First-principles data

Compound & Symmetry & System & Theory & Result \\
\hline
La4Ir2Se & #166 & - & r²SCAN & transmittance of daylight through a film 10 nm thick 52 %; plasmonic quality −ε1/ε2 at 633 nm 0.00; reflectance at 633 nm 34 %; contrast of the reflectance between polarisations at 633 nm 2 points \\
HfTiZnN(20-21) surface & #186 & - & r²SCAN & surface energy 1.82 J/m² \\
TaNb4Ge3 & I4/mcm & (112) surface & r²SCAN & work function 3.80 eV \\
scheelite-type AgTcO4 & - & - & r²SCAN & lattice thermal conductivity in its best direction at 300 K by the Boltzmann equation in r2SCAN 0.98 W/(m K) \\
Zr5CrSb2(100) surface & #140 & - & r²SCAN & work function 3.98 eV \\
Hf3GeC2(10-10) surface & #194 & - & r²SCAN & work function 3.81 eV \\
Zr4CoGa & #124 & nonmagnetic calculation & r²SCAN & volume 19.5 Å³ per atom \\
Ti3AlO & Cmcm & - & linear response in r2SCAN & electron-phonon coupling λ 0.40 \\
PtGeSe & #29 & - & MPB, on r2SCAN+rVV10 with the gap of HSE06 & least pitch of two waveguides at 1550 nm 733 nm \\
YAlSe3 & #6 & - & r²SCAN & lattice thermal conductivity along a at 300 K by the Boltzmann equation in r2SCAN 0.80 W/(m K); lattice thermal conductivity along b at 300 K by the Boltzmann equation in r2SCAN 3.02 W/(m K); lattice thermal conductivity along c at 300 K by the Boltzmann equation in r2SCAN 0.96 W/(m K); free path beyond which half of the heat is carried at 300 K by the Boltzmann equation in r2SCAN 9.7 nm; mean lattice thermal conductivity with one isotope of each element at 300 K by the Boltzmann equation in r2SCAN 1.66 W/(m K); share of the heat-carrying phonons' scattering that is by four-phonon collisions at 300 K by the Boltzmann equation in r2SCAN 20.0 % \\
AcN & #186 & - & strained cells' stresses (r2SCAN+rVV10) & longitudinal modulus, as AMSET was given it 103 GPa \\
ZnNiMnO4 & #74 & - & r2SCAN+U & theoretical band gap 0.47 eV \\
Rb2Cd(CO3)2 & #166 & - & r²SCAN & density 4.26 g/cm³; energy above competing phases 9 meV/atom; cohesive energy 4.87 eV/atom \\
MgSn2O5 & #63 & - & HSE06 & lattice thermal conductivity along a at 300 K by the Boltzmann equation in HSE06 11.02 W/(m K); lattice thermal conductivity along b at 300 K by the Boltzmann equation in HSE06 9.75 W/(m K); lattice thermal conductivity along c at 300 K by the Boltzmann equation in HSE06 12.27 W/(m K); free path beyond which half of the heat is carried at 300 K by the Boltzmann equation in HSE06 103.4 nm; mean lattice thermal conductivity with one isotope of each element at 300 K by the Boltzmann equation in HSE06 11.13 W/(m K); share of the heat-carrying phonons' scattering that is by four-phonon collisions at 300 K by the Boltzmann equation in HSE06 9.0 % \\
Zn2TeS & #160 & - & r2SCAN+rVV10 & lattice thermal conductivity in its best direction at 300 K by the Boltzmann equation in r2SCAN 10.84 W/(m K) \\
Fe2Be(101) surface & #140 & - & r²SCAN & work function 4.42 eV \\